Task: estimate the r2SCAN result for wurtz-stannite CdLi2S4Si.
Answer: binding energy of a hydrogen-like donor 98.4 meV, orbital radius of a hydrogen-like donor 10.2 Å and static permittivity that screens a point charge 7.3

Task: estimate the r2SCAN+rVV10 result for LaSe2 (lanthanum diselenide) (P2_1/c, no. 14).
Answer: binding energy of a hydrogen-like donor 9.7 meV, orbital radius of a hydrogen-like donor 28.3 Å and static permittivity that screens a point charge 26.4

Q: What does r2SCAN give for wurtsalt N2ZnZr?
A: The binding energy of a hydrogen-like donor is 49.8 meV, the orbital radius of a hydrogen-like donor is 4.37 Å and the static permittivity that screens a point charge is 33.1.

Q: What does r2SCAN+rVV10 give for AlInNa2Te4 (I-4, no. 82)?
A: The binding energy of a hydrogen-like donor is 55.6 meV, the orbital radius of a hydrogen-like donor is 15.5 Å and the static permittivity that screens a point charge is 8.4.

Q: What does r2SCAN give for Ga2Ge2O7 (P2_1/c, no. 14)?
A: The binding energy of a hydrogen-like donor is 54.0 meV, the orbital radius of a hydrogen-like donor is 13.1 Å and the static permittivity that screens a point charge is 10.3.

Task: estimate the r2SCAN result for stannite copper cadmium germanium sulfide.
Answer: binding energy of a hydrogen-like donor 16.9 meV, orbital radius of a hydrogen-like donor 39.1 Å and static permittivity that screens a point charge 10.9

Q: What does r2SCAN+rVV10 give for defect chalcopyrite zinc aluminum selenide?
A: The binding energy of a hydrogen-like donor is 51.8 meV, the orbital radius of a hydrogen-like donor is 16.6 Å and the static permittivity that screens a point charge is 8.3.

Q: What does r2SCAN give for Al2As4Sr3 (C2/c, no. 15)?
A: The binding energy of a hydrogen-like donor is 55.3 meV, the orbital radius of a hydrogen-like donor is 8.5 Å and the static permittivity that screens a point charge is 15.4.